Computed values

According to GW (G₀W₀@HSE06), 1T-HfS2 [P-3m1] (+3% [1-100] uniaxial strain, lateral dimensions fixed) has a calculated minimum direct band gap of 3.111 eV.
At the PBEsol level, ordered In0.25Al0.75N [Amm2] (biaxially strained by +1.5% in the (001) plane) shows an average volume per atom of 12 Å^3/atom.